DFT results

Formula	Symmetry	System	Method	Remark	Wavenumber of the lowest-lying optical phonon at the Brillouin zone centre (negative if imaginary) [cm^-1]
monoclinic Mo2VSc	P2/m, no. 10	+3% biaxial strain in the (010) plane	PET-MAD-S 1.6 (machine-learned potential)	-	150.4
rhombohedral AlYPAs	R3m, no. 160	-	PBE	-	40.53
hexagonal ordered Si0.5Ge0.5	P-6m2, no. 187	-1.5% biaxial strain in the (10-10) plane, other dimensions held	GFN1-xTB (tight binding)	-	56.48
orthorhombic ordered Sc0.25Al0.75N	Pmm2, no. 25	on the lattice of GaAl3N4	r²SCAN	-	178.2
1T-hafnium diselenide	P-3m1, no. 164	-	CHGNet 0.3.0+D3(BJ) (machine-learned potential)	-	88.43
tetragonal ZnPb2Br6	I4/mmm, no. 139	-	rVV10	-	-51.46
BiSbTe3	-	sheet, +6% biaxial strain in its plane	PBE+D3	-	32.38
tetragonal ordered Zr0.5Ti0.5Cu	P4mm, no. 99	-	MACE-MPA-0 (machine-learned potential)	-	-65.26
Mg2TiSiO6	R3	-	rigid-ion Morse (force field)	-	200.5
orthorhombic ordered Na0.25Cs0.75H	Pmmm, no. 47	-	PET-OMat-S (machine-learned potential)	-	-324.9
ZnCdGaAl3O8	R3m	+1.5% biaxial strain in the (0001) plane, other dimensions held	PBEsol	-	144.3
CuAg3O2	R-3m	-	MACE-MPA-0 (machine-learned potential)	-	23.61
NaCl-type scandium bismuthide	-	-0.5% uniaxial strain along [111]	PET-MAD-S 1.6 (machine-learned potential)	-	179.4
ordered W0.5Mo0.5S2	-	sheet	PBE	-	141.7
rock-salt hafnium monocarbide	Fm-3m, no. 225	+0.5% uniaxial strain along [001]	AM05	doubtful: the differences between the cells may be largely numerical noise or rounding	440.9
TaNbW2S8	Pm	-	PET-OMAD-S (machine-learned potential)	-	82.94